formula	space group	functional	result
Y₂Te₂S	R3̄m, No. 166	HSE06+D3	theoretical band gap 0.8 eV
Sr11P6O2	C2	DFT-r2SCAN	formation energy -1.6 eV per atom
Cd₄Te₂SeS	R3m, No. 160	r²SCAN+rVV10	net magnetic moment 0.0 μB per atom
In₁₆Mo₈O₄₇Se	Pm, No. 6	r²SCANh	formation energy -1.8 eV per atom